| Crystal | Symmetry | Case | Functional | Remark | Result | measured |
|---|---|---|---|---|---|---|
| ferroelectric orthorhombic zirconia | - | - | vdW-DF-cx | - | calculated largest gap near E_F 3.756 eV; calculated highest occupied to lowest unoccupied eigenvalue gap 3.756 eV | ZrO2 (phase not stated): band gap = 5.6 eV |
| W2TiMoTe8 | P-6m2 | neutral Vac_Te center (site 4 of 4), 36-atom host supercell, chemical potentials taken from the elemental phases | r²SCAN+rVV10+SOC | doubtful: it includes the strain energy of another functional's geometry | formation energy 0.46 eV | - |
| La2PtPd5 | Pbam | neutral Vac_La center, simulation box of 32 atoms | HSE06 | - | DOS near E_F (about ±0.4 eV) 0.279 states/eV per atom | - |
| SrNi2Ga2 | I4/mmm | - | PBEsol | - | average volume per atom 17.6 Å³ per atom | - |
| AuCu2Sn3 (11-20) | R-3 | film 10.9 angstroms in thickness | HSE06 | - | DOS near E_F (about ±0.2 eV) 0.322 states/eV per atom | - |
| Hf5In3 | - | (110) surface slab, thickness ≈ 11 Å, indexed as {100} in the underlying cubic cell, Mg substituted for the outermost In | WC | - | work function φ 3.31 eV | - |
| CFTS | I-42m | Cd_Cu center, 1 out of 8 | BEEF-vdW | not the ground state | net magnetic moment of the simulation cell (spin only) 15.02 μB; largest on-site spin moment 3.086 μB | - |
| PbSn2S2Se (100) | Cmc21 | film 11.3 angstroms in thickness | HISS | - | E_vac − E_CBM 3.45 eV | - |
| Cs2CaF4 | I4/mmm | - | vdW-DF3-opt2 | - | average volume per atom 21.2 Å³ per atom | - |
| Cs2TiClBr5 (100) | I4mm | film 3.7 angstroms in thickness | r²SCAN | - | E_vac − E_CBM 4.51 eV | - |
| Sc4Ru3Ga (10-10) | R-3m | film 6.5 angstroms in thickness | rMS-RPBEl | - | DOS near E_F (about ±0.2 eV) 0.649 states/eV per atom | - |
| TlSe-type KInS2 | I4/mcm | Hg_In center, 1 out of 8 | r²SCAN | - | length of lattice vector a 7.776 Å; unit-cell edge length c 6.781 Å; average bond length at the dopant site (4 nearest neighbors) 2.577 Å; relative change in volume per atom 0.023 % | - |